crystal; case; theory; remark; IR band intensity per simulation cell (electric field along the surface normal) [km/mol]
hydroxylated α-cristobalite SiO₂(101) (single silanols, 4.9 OH/nm²); "band of the antisymmetric N-C stretch of CH3 bonded to N (mixed with the rock of CH3 bonded to N; one mode per cell) at the reacting site after the step O-H* + SiMe2(NMe2)2 → O-SiMe2(NMe2)* + HNMe2, cell area 1.6 nm²"; r²SCAN+rVV10; "not checked against measurements; the product may have lower forms"; 2.2
(001) face of silicon (2×1 structure, rest of the surface covered with H); band of the wag of BH2 bonded to two Si (one mode per cell) at the reacting site after the step BH3(g) → BH2* + H* (at neighbouring atoms of two dimers in one row (bare Si and bare Si)), cell area 2.4 nm²; rev-vdW-DF2; "not checked against measurements; the product may have lower forms"; 4.6